the gas-phase dissociative ionization e⁻ + BMe2(StBu) → BMe(StBu) + CH3⁺ + 2 e⁻ / CCSD(T)//ωB97X-D3(BJ) (remark: not checked against measurements) / thermochemical threshold energy at 0 K 13.97 eV
gas-phase dissociative ionization e⁻ + Te(NH2)(NEt2) → Te(NH2)⁺ + NEt2 + 2 e⁻ / ωB97M-V//ωB97X-D3(BJ) (remark: not checked against measurements; a ground state's spin is unsure) / thermochemical threshold energy at 0 K 9.93 eV